Simulation summary

compound  symmetry  case  theory  remark  result
tantalum  #229  (4 3 -1) free surface, vicinal to (110), no surface reconstruction  r2SCAN+rVV10 on rescaled PBEsol geometries  not checked against measurements; run without spin, though a magnetic state lies lower  specific surface energy 3.05 J m⁻²
surface reaction RuH(PF2)(PF3)2_ads → RuH(PF3)2_ads + PF2_ads over Ru(0001)  -  -  optB88-vdW//rev-vdW-DF2  the same calculation in rev-vdW-DF2 missed its lab check; the saddle has no imaginary mode on a rigid slab; an earlier saddle may be higher  reaction barrier measured from the adsorbed reactant 0.74 eV
gas-phase dissociative electron attachment e⁻ + iPrOH → iPr + OH⁻  -  parent molecule: isopropanol  B2GP-PLYP-D3(BJ)//ωB97X-D3(BJ)  not checked against measurements  thermochemical threshold Eth(0 K) 2.18 eV
(101)-oriented α-cristobalite SiO2 with a single-silanol surface concentration of 4.9 × 10¹⁴ cm⁻²  -  C atom (in C4H12NSi; bonded to 3 H and C; one of 3 alike) of the adsorbed product of the step O-H* + SiH2(NHtBu)2 → O-SiH2(NHtBu)* + tBuNH2, coverage 0.61 × 10¹⁴ cm⁻²  HSE06 ΔSCF on r2SCAN+rVV10 geometries  not checked against measurements; the product may have lower forms  core-level C 1s binding-energy shift (relative to C bonded to 3 H and C in gaseous SiH2(NHtBu)2) 0.14 eV
(Ca, Hf)-codoped w-GaN with Ca on 8.33% and Hf on 8.33% of cation sites  -  (0001) film, biaxial strain ε = +2%, one quasi-random cation arrangement in a Ga40Ca4Hf4N48 cell  r2SCAN+rVV10  -  average Born dynamical charge of N transverse to the c axis -2.72 e; average Born effective charge of N along the c axis -2.89 e
wurtzite AlN with Gd on 33.3% of the cation sites  -  (0001) film at +1% biaxial strain, one quasi-random Al32Gd16N48 cell, single domain  GGA-PBEsol  not checked against measurements  e33 2.14 C/m2; e31 -0.73 C/m2; e15 -0.37 C/m2; effective thin-film piezoelectric coefficient e31,f -1.88 C/m2
a-InGaZnO4 (cooling rate 3 K/ps)  -  O atom (neighbours Ga at 1.85 Å (which has 4 O), In at 2.09 Å (6 O), In at 2.20 Å (6 O)), sample 4, generated by quenching, no defect introduced, smeared by 1 eV, energy axis anchored to the peak position measured for ZnO  r2SCAN with half a core hole  such values missed their lab check; a learned potential made the glass  O K-edge onset energy (σ = 0.25 Mb) 531.51 eV; intensity-weighted mean energy of the O K-edge absorption (528–548 eV) 538.86 eV; position of the 1st of 5 absorption peaks at the O K edge 533.2 eV; O K-edge XAS peak position (peak 2 of 5) 536.6 eV; O K-edge photoabsorption peak location (no. 3 of 5) 540.0 eV; O K-edge XANES peak energy (peak 4 of 5) 543.3 eV
m-hafnia  -  Ti at an interstitial site (Ti_i), spin-polarized, total moment 0 μB at charge state +2 and 1 μB at charge state +1  DD-r2SCAN  the spin is unsure; a lower electronic state was found; the host also self-traps holes; such values missed their lab check  luminescence band width at 0 K for capture of a hole by the defect with charge +1 0.50 eV
borophosphosilicate glass with three B and two P to 14 Si (modelled as Si28B6P4O75)  -  reaction B-O + H2O → B-OH + H-O of one molecule with one B-O bond, at one 1.38 Å bond picked as typical, with the attacked B bonded to 3 O, and the leaving O to 1 B and 1 P at an angle of 142° to the bond, with the molecule beside it, before it reacts  r2SCAN+rVV10  the glass is a bond-switching model  B(attacked)–O(leaving) distance 1.38 angstrom; interatomic distance from the attacked B center to the O of the reacting molecule 4.42 angstrom; distance between the O of the molecule and the transferred H 0.97 angstrom; O(leaving)–H(transferred) distance 4.37 angstrom
coherently strained In0.5Ga0.5P on GaAs(001)  -  Ga atom (bonded to 4 As at 2.45 Å; 9.2 Å into the GaAs from the interface) in a stack  PBEsol ΔSCF on HSE06 geometries  atoms' shifts narrowly missed their lab check; one small model of the interface; the alloy is an ordered stand-in  Ga 2p chemical shift from the average binding energy in the bulk-like region of the GaAs 0.00 eV; initial-state Ga 2p binding-energy shift with respect to the average line position in the GaAs interior 0.00 eV; screening contribution to the Ga 2p binding energy shift relative to the average in the GaAs interior 0.00 eV
c-silicon  -  substitutional As (As_Si), net charge +1 per defect, number density 1 x 10^20/cm^3, scattering by free charge carriers excluded  HSE06 (partly with r2SCAN force constants) + T-matrix and Boltzmann transport  the same calculation in r2SCAN missed its lab check on dopants that give free carriers  kL (T = 200 K) 164 W m-1 K-1; kL (T = 400 K) 81.3 W m-1 K-1; kL (T = 600 K) 55.0 W m-1 K-1
gaseous WHF4  -  name: tetrafluorohydridotungsten  binary-encounter-Bethe (BEB) theory on Hartree-Fock orbitals with an ωB97M-V threshold  not checked against measurements; Hartree-Fock's electronic state may differ from DFT's  rate coefficient for ionization by electron impact (Maxwell–Boltzmann distribution, k_BT_e = 2 eV) 5e-17 m³/s; rate coefficient for ionization by electron impact (Maxwell–Boltzmann distribution, k_BT_e = 3 eV) 4.7e-16 m³/s; rate coefficient for ionization by electron impact (Maxwell–Boltzmann distribution, k_BT_e = 5 eV) 4.1e-15 m³/s; rate coefficient for ionization by electron impact (Maxwell–Boltzmann distribution, k_BT_e = 10 eV) 3.1e-14 m³/s
rutile TiO2 with 1 Sn for Ti in 8 formula units  -  (110) film clamped to the lattice of SnO2, space group Cm, the ideal rutile cell's axes a ≤ b  r2SCAN+rVV10  not checked against measurements; undoped rutile TiO2 comes out much too soft; includes local shifts around the defects  average Ti polar off-centering along a 0.049 angstrom; avg. Ti polar shift ∥ b 0.049 angstrom; polar displacement parallel to c averaged over titanium sites 0.132 angstrom
regular O atom (as a self-trapping site) near the interface of amorphous HfO2 on amorphous SiO2  -  mixed Hf/Si coordination (1 Hf, 1 Si), 0.3 Å inside a-HfO2 from interface 1  HSE  one site in one model; shallow levels aren't counted  q for E_VBM ≤ EF ≤ E_CBM in a-HfO2 0.00 e
monoclinic zirconium dioxide  -  F-H pair (F_i–H_i), ground-state configuration in each charge state  HSE  not checked against measurements  ΔE^f (q = 0, hydrostatic, ΔV/V0 = -1.5%) 82 meV; ΔE^f (q = 0, hydrostatic, ΔV/V0 = +1.5%) -68 meV; change in defect formation energy at -2% biaxial strain in the (001) plane for charge state 0 35 meV; change in defect formation energy at +2% biaxial strain in the (001) plane for charge state 0 -6 meV; change in defect formation energy at -1% strain under uniaxial stress along [100], charge state 0 -27 meV; change in defect formation energy at +1% strain under uniaxial stress along [100], charge state 0 22 meV
amorphous In-Ga-Zn oxide (In:Ga:Zn = 4:2:3)  -  O atom (bonded to 2 In and 1 Ga; 2.83 Å from the defect) at interstitial H (charge -1; as H on metal; nearest metals In at 1.8 Å, In at 2.0 Å, Ga at 2.1 Å, In at 2.6 Å and In at 3.5 Å)  r²SCAN  such values missed their lab check; a learned potential made the glass; usually not the lowest form at this charge  oxygen-17 quadrupolar coupling C_Q 4.24 MHz; EFG tensor asymmetry 0.32